Calculated properties

PET-MAD, by heating in classical dynamics predicts that cubic germanium(II) telluride in Fm3̄m (temperature: 1200) has a temperature of its mean structure's first change of symmetry in dynamics under a universal potential of 112 K.